DFT results

harmonic transition-state theory on optB88-vdW//rev-vdW-DF2 predicts that the surface reaction BH₂I_ads → BHI_ads + H_ads on single-crystal Mo(321) (remark: the same calculation in rev-vdW-DF2 missed its lab check on barriers) has a log10 of the forward rate constant in s⁻¹ (200 °C) of 6.8, a log10 of the forward rate constant in s⁻¹ (300 °C) of 7.9, a log10 of the forward rate constant in s⁻¹ (400 °C) of 8.7, a log10 of the backward rate constant in s⁻¹ (300 °C, per site at unit coverages) of 8.3 and a log10 of the reaction probability per collision from the gas (300 °C) of 0.0.
harmonic transition-state theory on RPBE//rev-vdW-DF2 gives the elementary step cyclo[C(CHC)CCCHCH]* → cyclo[CCCCHCH]* + CHC* over Ru(10-15) a log10 of the forward rate constant in s⁻¹ (200 °C) of 1.9, a log10 of the forward rate constant in s⁻¹ (300 °C) of 3.9, a log10 of the forward rate constant in s⁻¹ (400 °C) of 5.3 and a log10 of the backward rate constant in s⁻¹ (300 °C, per site at unit coverages) of 2.8.